Calculated properties

Formula  Space group  Case  Theory  Remark  Result
YPd5Ga  P4/mmm  -  DFT-PBEsol  -  near-Fermi-level density of states (DOS, window half-width ≈ 0.4 eV) 0.462 states/eV per atom
tetragonal CaCrMnP2  #119  Ca-site Sr, 1/5 substitution  MS-B86bl  -  near-Fermi-level density of states (DOS, window half-width ≈ 0.4 eV) 0.446 states/eV per atom; near-EF spin polarization -9.13 %; cell spin magnetic moment 17.52 μB; max. atomic spin moment ms 1.911 μB
monoclinic Sc13WSi14  #5  -  DFT-r2SCAN  -  unit cell dimension a 13.85 Å; unit-cell parameter b 9.816 Å; unit cell dimension c 8.650 Å
TeAsCl  P3m1  sheet, 3 layers  r²SCAN+D3(BJ)  -  ⟨dNN⟩ 2.743 Å; thickness excluding van der Waals radii 15.74 Å; mean interlayer distance 6.295 Å
cubic LaCrF6  #225  -  PBEsol+U  doubtful  direction-averaged hole mass mh (harmonic mean) 6.071 m₀
V6Mo  -  (100)-oriented film, ~9 Å thick ({332} of the parent cubic lattice), outermost V replaced by Ta  BEEF-vdW  -  electron work function 3.94 eV
monoclinic Au2Ag7Ga2  #12  (010) face, 8.0 Å slab  DFT-PBEsol  doubtful  near-Fermi-level density of states (DOS, window half-width ≈ 0.2 eV) 0.355 states/eV per atom
cubic AuCu4In  #216  In-site Sn, 1/4 substitution  mTASK  -  near-Fermi-level density of states (DOS, window half-width ≈ 0.4 eV) 0.309 states/eV per atom